Formula & Space group & System & Functional & Remark & Result \\
\hline
clean Mo(110) & - & C atom (in C14H20HfO; bonded to H, 2 C and Hf, and to Mo of the surface) of reacted Hf(MeCp)2Me(OMe) (rearranged), adsorbate coverage of 0.65 per nm² & PBEsol ΔSCF on r2SCAN+rVV10 geometries & not checked against measurements; other products may be lower & core-level C 1s binding-energy shift (relative to C bonded to H, 2 C and Hf in gaseous Hf(MeCp)2Me(OMe), a mean over 4 such atoms, after adding the adsorbate-free surface's work function) -0.57 eV \\
amorphous In-Ga-Zn oxide (In:Ga:Zn = 1:1:2) & - & Ga atom (bonded to 4 O; 3.32 Å from the defect) at an O vacancy (charge +2; the missing O was bonded to 2 In and 2 Zn; nearest metals Zn at 1.8 Å, In at 2.3 Å, In at 2.3 Å, Zn at 2.8 Å and Ga at 3.3 Å) & LAK on r2SCAN geometries & such values missed their lab check; a learned potential made the glass & ⁷¹Ga quadrupole coupling constant (C_Q) -15.9 MHz \\
NH$_2$O⁻-induced rupture of the Ge–H bond of GeH$_3$-H in aqueous media & - & with 3 extra water molecules treated explicitly, 1 mol L⁻¹ etchant, direct pathway involving no adduct & r2SCAN-D4/SMD//B3LYP-D4 & this method missed its lab check; a lower path may exist; ωB97M-V's barriers for Ge and SiGe are far above those from measured etch rates & ΔG‡(25 °C, largest rise from reactants or any earlier minimum) 122.6 kJ mol⁻¹; common logarithm of the transition-state theory (TST) rate per bond per second in 1 molar etchant at 25 °C -8.7 \\
diamond cubic Si & Fd-3m & Au on Si's site next to interstitial vanadium (V, which isn't a vacancy), charge +1, spin 1/2, about C2v symmetry, nucleus: Si with 4 Si at 2.33 to 2.42 Å and 1 V at 2.47 Å, 2.47 Å from the atom with the most spin, mean of 2 alike & r2SCAN on HSE06 geometries & the ground state is unsure; may be spin-contaminated; rough, as it's sensitive to the k-mesh; the isotropic part lacks core polarization & ²⁹Si isotropic hf coupling (A$_{xx}$ + A$_{yy}$ + A$_{zz}$)/3 45.1 MHz; anisotropic part b of the silicon-29 hyperfine interaction (where A∥ = a + 2b) 2.23 MHz \\